Simulation summary

r2SCAN meta-GGA predicts that AcAlNi (P2_13) has an E_ad of H using r²SCAN of -0.833 eV and an E_ads of CO (r2SCAN) of -2.20 eV.
r2SCAN meta-GGA gives the (1 3 1) surface of LaNiSi2 (Cmcm) an E_ad of H using r²SCAN of -0.32 eV, an E_ad of S using r²SCAN of -2.23 eV and a r2SCAN adsorption energy of H relative to that of S of 1.91 eV.
r2SCAN meta-GGA predicts that Si2Zr3 (P4/mbm) has an E_ad of H using r²SCAN of -1.29 eV.
r2SCAN meta-GGA predicts that the (0001) surface of HfTi3C2 (P-3m1) has an E_ad of H using r²SCAN of -1.51 eV.